Q: What does r2SCAN meta-GGA give for PbGe$_3$S$_2$Te$_2$ (space group R-3m)?
A: The enthalpy of formation is -0.2 eV atom⁻¹.

Q: What does HSE06+D3(BJ) give for Li$_2$TeCl$_6$ (space group P-31m) (P-31m configuration, 33% heteroatomic pairs) (remark: doubtful: it includes the strain energy of another functional's geometry)?
A: The enthalpy of formation is -0.8 eV atom⁻¹.

Task: estimate the DFT-LDA result for UAgSn (space group P6$_3$/mmc) (remark: doubtful: it includes the strain energy of another functional's geometry).
Answer: enthalpy of formation 0.1 eV atom⁻¹

Task: estimate the BLYP result for Pb$_3$Sn$_2$SSe$_4$ (space group R3m) (remark: doubtful: it includes the strain energy of another functional's geometry).
Answer: enthalpy of formation -0.6 eV atom⁻¹